First-principles data

With a collision-limit estimate on r2SCAN-D4//PBE0-D3(BJ) with Lindemann falloff, we obtain for the gas-phase reaction Sc(Me-amd)3 → Sc(Me-amd)2 + Me-amd (Me-amd: N,N'-dimethylacetamidinate) (remark: not checked against measurements) a log10 of the upper limit to the rate constant in s⁻¹ at 300 °C in 100 Pa of N₂ of -18.9.
With a collision-limit estimate on CCSD(T)//PBE0-D3(BJ) with Lindemann falloff, we obtain for the gas-phase reaction NiF2 → NiF + F (remark: not checked against measurements; the program warned about an electronic state; a large T1 diagnostic) a log10 of the upper limit to the rate constant in s⁻¹ at 300 °C in 100 Pa of N₂ of -34.7.
With a collision-limit estimate on r2SCAN-D4//PBE0-D3(BJ) with Lindemann falloff, we obtain for the gas-phase reaction CoH(PF3)4 → CoH(PF3)3 + PF3 (remark: not checked against measurements) a log10 of the upper limit to the rate constant in s⁻¹ at 300 °C in 100 Pa of N₂ of 0.6.
With a collision-limit estimate on ωB97M-V//PBE0-D3(BJ) with Lindemann falloff, we obtain for the gas-phase reaction CH3CH2NCH2 → C2H5 + CH2N (remark: not checked against measurements) a log10 of the upper limit to the rate constant in s⁻¹ at 300 °C in 100 Pa of N₂ of -8.7.
Calculations on the gas-phase reaction Ni(CH2CHCH2)Cp → NiHCp + CH2CCH2 with transition-state theory on CCSD(T)//PBE0-D3(BJ) with Lindemann falloff (remark: the same calculation in ωB97M-V missed its lab check on main-group rates; the saddle lies below the separated products; a large T1 diagnostic; the program warned about an electronic state; a bond opens before this saddle, over an unknown barrier; the products need a change of spin) yield a log10 of the upper limit to the rate constant in s⁻¹ at 300 °C in 100 Pa of N₂ of -8.2.